{"compound": "Heusler Co₂MnGa", "space_group": "Fm3̄m, no. 225", "system": "substitutional nickel impurity at the manganese site (NiMn), 1 in 8", "method": "DFT (PBEsol)", "lattice constant a [Å]": 5.630, "mean distance from the doped site to its 8 nearest neighbours [Å]": 2.424, "change in volume per atom [%]": -0.186}
{"compound": "CdSnPSb", "space_group": "I2₁2₁2₁, no. 24", "system": "substitutional iron impurity at the tin site (FeSn), 1 in 8", "method": "DFT (r2SCAN)", "lattice constant a [Å]": 6.128, "lattice constant b [Å]": 6.201, "lattice constant c [Å]": 12.35, "mean distance from the doped site to its 4 nearest neighbours [Å]": 2.469, "change in volume per atom [%]": -2.044}